DFT results

| compound | space group | case | method | remark | result |
|---|---|---|---|---|---|
| orthorhombic Au3Lu | Pmmn | r2SCAN cell and atomic positions, with b > c > a | HSE06 | - | areal ballistic conductance for transport normal to the (111) plane 0.538 ×10¹⁵ S/m² |
| orthorhombic Zn4Pd4La3 | Immm | relaxed using the r2SCAN functional, a the shortest axis and c the longest | r2SCAN with spin–orbit coupling | - | areal ballistic conductance for transport normal to the (001) plane 0.312 ×10¹⁵ S/m²; areal ballistic conductance for transport normal to the (100) plane 0.490 ×10¹⁵ S/m²; areal ballistic conductance for transport normal to the (010) plane 0.382 ×10¹⁵ S/m²; areal ballistic conductance for transport normal to the (110) plane 0.486 ×10¹⁵ S/m²; areal ballistic conductance for transport normal to the (101) plane 0.484 ×10¹⁵ S/m²; areal ballistic conductance for transport normal to the (011) plane 0.368 ×10¹⁵ S/m² |
| Heusler InPd2Y | - | r2SCAN-optimized geometry | r2SCAN | the lattice has imaginary phonons at 295 K in one or more functionals | areal ballistic conductance for transport normal to the (001) plane 0.671 ×10¹⁵ S/m²; areal ballistic conductance for transport normal to the (110) plane 0.715 ×10¹⁵ S/m²; areal ballistic conductance for transport normal to the (111) plane 0.753 ×10¹⁵ S/m² |
| tetragonal IrLaGe3 | I4mm | r2SCAN-optimized geometry | r2SCAN with spin–orbit coupling | - | areal ballistic conductance for transport normal to the (001) plane 0.358 ×10¹⁵ S/m²; areal ballistic conductance for transport normal to the (100) plane 0.297 ×10¹⁵ S/m²; areal ballistic conductance for transport normal to the (110) plane 0.288 ×10¹⁵ S/m²; areal ballistic conductance for transport normal to the (101) plane 0.319 ×10¹⁵ S/m²; areal ballistic conductance for transport normal to the (111) plane 0.300 ×10¹⁵ S/m² |
| orthorhombic Ti3B4 | Immm | - | HSE06 | not checked against measurements | areal ballistic conductance for transport normal to the (111) plane 0.586 ×10¹⁵ S/m²; average Sharvin conductance per unit area over all plane orientations 0.507 ×10¹⁵ S/m² |
| tetragonal SnPt5P | P4/mmm | r2SCAN-optimized geometry | HSE06 | the lattice has imaginary phonons at 295 K in one or more functionals | areal ballistic conductance for transport normal to the (001) plane 0.477 ×10¹⁵ S/m²; areal ballistic conductance for transport normal to the (100) plane 0.358 ×10¹⁵ S/m²; areal ballistic conductance for transport normal to the (110) plane 0.394 ×10¹⁵ S/m²; areal ballistic conductance for transport normal to the (101) plane 0.415 ×10¹⁵ S/m²; areal ballistic conductance for transport normal to the (111) plane 0.413 ×10¹⁵ S/m² |
| Ni2TaAl | Fm-3m | r2SCAN structure | LAK | the lattice has imaginary phonons at 295 K in one or more functionals | areal ballistic conductance for transport normal to the (001) plane 0.580 ×10¹⁵ S/m²; areal ballistic conductance for transport normal to the (110) plane 0.614 ×10¹⁵ S/m²; areal ballistic conductance for transport normal to the (111) plane 0.646 ×10¹⁵ S/m² |
| orthorhombic RhZrGe | Pnma | r²SCAN geometry, b < a < c setting | HSE06 | - | areal ballistic conductance for transport normal to the (001) plane 0.456 ×10¹⁵ S/m²; areal ballistic conductance for transport normal to the (100) plane 0.350 ×10¹⁵ S/m²; areal ballistic conductance for transport normal to the (010) plane 0.451 ×10¹⁵ S/m²; areal ballistic conductance for transport normal to the (110) plane 0.431 ×10¹⁵ S/m²; areal ballistic conductance for transport normal to the (101) plane 0.410 ×10¹⁵ S/m²; areal ballistic conductance for transport normal to the (011) plane 0.473 ×10¹⁵ S/m² |